{"compound": "Ge7 Si1", "space_group": "No. 8", "system": "+0.75% uniaxial strain along [100]", "method": "DFT-LDA", "E_strain [meV per atom]": 0.516, "axial stress under uniaxial loading (tensile positive) [GPa]": 1.048}
{"compound": "LuPo", "space_group": "P63/mmc", "method": "HSE", "theoretical electronic band gap [eV]": 0.00}
{"compound": "VGaO2", "space_group": "R-3m", "method": "mBEEF", "theoretical electronic band gap [eV]": 0.00}
{"compound": "Cd1 Mg3 S3 Te1", "space_group": "No. 160", "method": "HSE", "theoretical electronic band gap [eV]": 2.51}
{"compound": "N2 O5 Zr4", "space_group": "No. 108", "method": "mTASK", "theoretical smallest valence-to-conduction band gap at the same k-point [eV]": 3.638}
{"compound": "thortveitite-type Mg2As2O7", "space_group": "C2/m", "system": "-1% uniaxial strain along [010]", "method": "HSE", "theoretical smallest valence-to-conduction band gap at the same k-point [eV]": 5.414, "mh* (harmonic average over directions) [mₑ]": 1.298, "median energy of optical excitations [eV]": 12.63}
{"compound": "Mg3 S6 Te2 Zn5", "space_group": "No. 156", "method": "r²SCAN", "c13 [GPa]": 37.27, "c33 [GPa]": 110.1, "c44 [GPa]": 20.60, "Hill-averaged Poisson ratio": 0.318, "polycrystalline P-wave velocity [km s⁻¹]": 4.987, "polycrystalline transverse sound velocity [km s⁻¹]": 2.578}
{"compound": "Bi2 Ge1 Sb2 Te7", "space_group": "No. 164", "method": "rVV10", "remark": "without LO-TO splitting", "highest optical phonon frequency at Γ [cm⁻¹]": 155}